- La3RhAl3Ge2 (space group P31m), neutral Ge antisite on the Al site (Ge_{Al}), 27 atoms/cell: DFT (r2SCAN) average displacement of first-nearest-neighbor atoms away from the defect site 0.157 Å, maximum change in position of a host atom 0.235 Å